Computed values

BaTiO$_3$ (perovskite, 8 f.u.) with Mg-for-Ti substitution (×1) and O vacancy (×1), lowest-energy config. found, stress = 0, SG Cm, pseudocubic a ≤ b ≤ c by r2SCAN+rVV10 (remark: not checked against measurements; includes local shifts around the defects) -> average polar shift of Ti in the a direction 0.057 Å, avg. Ti polar shift ∥ b 0.057 Å, average polar displacement of Ti along c 0.078 Å
surface-hydroxylated m-ZrO$_2$($\bar{1}$11) (4.5 OH_br/nm²), surface Zr atom (bonded to 6 O, and to N of the adsorbate; 1.5 Å below the adsorbate-free surface's top heavy atom; one of 2 alike) beside intact adsorbed HfCp(NMe2)3, 0.75 nm⁻² coverage by r2SCAN ΔSCF on r2SCAN+rVV10 geometries (remark: its lab check passed, but had no case like this; partly dissociated, with a bond stretched by over 18%; at best metastable, as a reacted form is lower; a bond of the surface opens; less sure, as electrons probably drifted into a level that the hole pulls down; less sure for a transition metal in a compound) -> ΔE$_B$(Zr 3d5/2) relative to the substrate line -0.04 eV, Zr 3d5/2 core-level shift from the substrate line (final-state part only) -0.05 eV
bare (111) surface of Cu$_2$O, etch step F2(g) → F (on 1 Cu) + F (on 3 Cu), with the surface's Cu-Cu and Cu-Cu formed, and Cu-Cu and Cu-Cu parted (F2 breaking its F-F bond), simulation box with 1.24 nm² in-plane area by HSE06-D3(BJ)//r2SCAN+rVV10 (remark: the surface is metastable, as it has a lower form) -> computed thin-slab energy gap before the reaction step, taking surface states into account 2.05 eV, highest occupied orbital energy of the initial slab on the absolute vacuum scale -5.84 eV, LUMO level of the slab before the etch step (E$_{vac}$ = 0) -3.79 eV
structurally amorphous Ni$_{36}$Al$_{24}$C$_{40}$, prepared by the melt-quenching technique by PBEsol (remark: some light atoms bonded to each other; not fully relaxed; a learned potential made the glass) -> ρ 5.08 g/cm³
bare Ti(0001) surface, surface Ti atom (bonded to 9 Ti, and to 2 Cl of the adsorbate; 0.1 Å above the adsorbate-free surface's top heavy atom; one of 2 alike) beside the adsorbed product of the step MoCl5 → MoCl4* + Cl*, 0.84 nm⁻² coverage by PBEsol ΔSCF on r2SCAN+rVV10 geometries (remark: its lab check passed, but had no case like this; the product may have lower forms) -> Ti 2p3/2 binding energy (referenced to the Fermi level, calibrated to one measured line) 453.86 eV, ΔE$_B$(Ti 2p3/2) relative to the substrate line 0.13 eV
amorphous Ga-Zn oxide (Ga:Zn = 1:1), H atom (of a hydroxyl; nearest O at 0.967 and 2.52 Å; its O has Ga at 1.87 Å (which has 4 O), Zn at 2.04 Å (4 O)) at an O vacancy holding two H (charge +2; as one H on metal and a hydroxyl; the missing O was bonded to 2 Ga and 1 Zn; nearest metals Zn at 1.7 Å, Ga at 1.8 Å, Ga at 3.0 Å, Ga at 3.1 Å and Ga at 3.6 Å) by LAK on r2SCAN geometries (remark: such values missed their lab check, which had only other elements; a learned potential made the glass; includes a lasting rearrangement of the glass) -> ²H quadrupolar coupling constant (C_Q) 0.301 MHz, asymmetry parameter η of the electric field gradient tensor 0.06
CH$_3$ on Mo(110) with 8.0 preadsorbed O atoms per nm², slab area 1.12 × 10⁻¹⁴ cm² per cell by optB88-vdW//rev-vdW-DF2 (remark: the same calculation in rev-vdW-DF2 missed its lab check on clean surfaces) -> adsorption energy, with more negative values meaning stronger binding -2.19 eV, ΔΔE_ads vs. clean surface (positive = weaker binding) 0.38 eV
the gas-phase protolysis MoO2(CH3O)Cl + CH3OH → MoO2(CH3O)2 + HCl by ωB97X-D3(BJ) -> S(TS) − S(separated reactants) at 298 K and 1 bar on the singlet spin surface -173.4 J/(mol K), ZPE(TS) − ΣZPE(isolated reactants) for the singlet path -8.6 kJ/mol
Ge-doped BP (F-43m, 6.7×10²⁰ cm⁻³, 1.56% of P sites substituted), non-SOC calculation, ordered array of neutral impurities, host at its undoped r2SCAN lattice constants by TASK on r2SCAN geometries (remark: the same calculation in HSE06 missed its lab check) -> hole optical mass 0.371 m0, plasma energy E$_p$ without background dielectric screening 1.58 eV
orthorhombic YF3 [Pnma], interstitial P by HSE06 (remark: a lower state may be missing; an unsure finite-size correction; the host's gap may be too narrow; this method missed its lab check) -> transition level ε(5+/3+) measured from the VBM 3.78 eV, transition level ε(5+/3+) measured down from the CBM 6.45 eV
dimerized Ge(100) (2×1) fully covered by OH/H pairs, one per dimer, with the OH groups in line along one side of the row, C atom (in C8H25HfN4; bonded to 3 H and N; C-N 1.45 Å; one of 4 alike) of reacted Hf(NMe2)4 (turned into C8H26HfN4O (with H2O from the slab, on Ge and O)), 0.78 nm⁻² coverage by HSE06 ΔSCF on r2SCAN+rVV10 geometries (remark: not checked against measurements; other products may be lower) -> carbon 1s core-electron binding-energy shift relative to C bonded to 3 H and N in gaseous Hf(NMe2)4, averaged over 8 such atoms -1.17 eV
cubic Y$_2$O$_3$ [Ia$\bar{3}$, cubic], zirconium atom occupying an yttrium lattice site, q = -1, 6-fold coordinated Y site, host Y–O bond lengths 2.25–2.33 Å by r2SCAN (remark: such values missed their lab check, which had only other elements) -> initial-state Y 3d core-level binding energy shift relative to pristine bulk for an atom 3.5 Å from the defect center (3rd highest value among 3 inequivalent site types at that distance) -0.44 eV, initial-state Y 3d core-level binding energy shift relative to the pristine crystal for an atom 3.5 Å from the defect center (2nd highest value among 3 inequivalent site types at that distance) -0.28 eV, initial-state ΔE$_B$(Y 3d) w.r.t. perfect crystal (mean of 3 atoms at r = 3.5 Å from defect center, highest-valued of 3 site types at this r) -0.17 eV, ΔE$_B$(Y 3d) relative to the perfect crystal (initial state, mean of 2 atoms 3.6 Å from the defect centre) -0.37 eV, initial-state chemical shift of the yttrium 3d binding energy for one atom 3.7 Å from the centre of the defect, referenced to the perfect lattice -0.20 eV, initial-state chemical shift of the yttrium 3d binding energy for one atom 3.8 Å from the centre of the defect, referenced to the perfect lattice -0.18 eV
amorphous Ga-Zn mixed oxide with a molar Ga-to-Zn ratio of 1:2, Zn atom (bonded to 4 O at 1.87 to 2.20 Å), melt-quench model no. 6, without defects by HSE06 on r2SCAN geometries (remark: such values missed their lab check; a learned potential made the glass; the sign means little, as η is near 1) -> ⁶⁷Zn quadrupolar coupling constant C_Q -42.4 MHz
reaction Ru(acac)3* → Ru(CH3C(O)CC(CH3)O)(acac)2* + H* on Al-terminated RuAl(100) precovered with 1.9 CH3CH(CH2)CH3 per nm², 1.61 nm² cell, acac: acetylacetonate by harmonic transition-state theory on RPBE//rev-vdW-DF2 (remark: may be too fast, as any rise to the separated fragments isn't counted) -> log10(k$_f$/s⁻¹) at 200 °C -10.8, log10(k$_f$/s⁻¹) at 300 °C -6.6, log10(k$_f$/s⁻¹) at 400 °C -3.6
NH$_3$-assisted oxidation by H$_2$O$_2$ in water of the Ge-Si bond in a Ge(OH)$_3$-SiH$_3$ cluster representing SiGe, stepwise oxidation mechanism, with 3 additional explicit waters, etchant as a preformed complex at 1 M by ωB97M-V/SMD//B3LYP-D4 (remark: this method missed its lab check) -> electronic complexation energy (reactant complex minus separated reactants) -51.0 kJ/mol, electronic energy ΔE of the first TS (formation of the silicon-oxygen bond) with the isolated reactants as zero -35.6 kJ/mol, electronic energy of the first intermediate relative to the separated reactants (with the bond whole) -43.3 kJ/mol, electronic energy of the second intermediate relative to the separated reactants (with the bond broken and nothing in its place) -102.9 kJ/mol, electronic energy of the third transition state relative to the separated reactants (Ge-O forms, O-O breaks and 2 H transfers) -30.3 kJ/mol, product complex (PC) electronic energy relative to infinitely separated reactants -515.6 kJ/mol
rearranged form of fluorinated α-Al2O3(1-102), with terminal F and bridging F, after replacing 3.3 O per nm² by 2 F each, periodic surface cell, 1.22 nm² in area by HSE06//r2SCAN+rVV10 (remark: a rebuilt layer, which a real surface needn't reach) -> vacuum potential energy step change from the unmodified surface, relative to the deep-slab potential 0.49 eV